First-principles data

| crystal | space group | case | method | remark | result |
|---|---|---|---|---|---|
| (110) Cu5Al4 surface | I4/mmm | 16.7-Å-thick slab | DFT (r2SCAN) | - | surface energy γ 1.50 J/m² |
| Ni7Al3 | C2/m | - | r2SCAN+rVV10 | - | density of electronic states g(E) within roughly 0.4 eV on either side of the Fermi level 0.743 states/eV per atom |
| Ti5Sb | Cmmm | - | hybrid DFT (HSE06) | - | density of electronic states g(E) within roughly 0.2 eV on either side of the Fermi level 0.769 states/eV per atom |
| Hf2IrCo2 | P4/mbm | - | hybrid DFT (HSE06) | doubtful: it includes the strain energy of another functional's geometry | formation energy per atom -0.29 eV atom⁻¹ |